{"formula": "MeOH adsorbed on Ge(111), with one H on each top Ge atom", "case": "undissociated, 0.80 molecules/nm²", "xc": "r²SCAN+rVV10", "minimum nonbonded H(ads)···H(surf) distance [Å]": 2.02, "largest O-H bond length change upon adsorption [Å]": 0.003, "largest C-H bond length change upon adsorption [Å]": 0.002, "largest C-O bond length change upon adsorption [Å]": 0.001}